{"formula": "Cd2Hg2SiGeSe8", "sg": "C2, monoclinic", "xc": "LAK", "remark": "doubtful: it includes the strain energy of another functional's geometry", "energy of formation [eV per atom]": -0.41}
{"formula": "InGaAsSb", "sg": "P2221, orthorhombic", "xc": "PET-MAD-S 1.6 (machine-learned potential)", "energy of formation [eV per atom]": -0.28}
{"formula": "Mn4AlFeCo2C8", "sg": "C2, monoclinic", "xc": "MACE-MPA-0 (machine-learned potential)", "energy of formation [eV per atom]": 0.41}
{"formula": "Au-Ga-Sn compound Au2Ga2Sn", "sg": "P63/mmc, hexagonal", "xc": "r2SCAN+SOC", "energy of formation [eV per atom]": -0.22}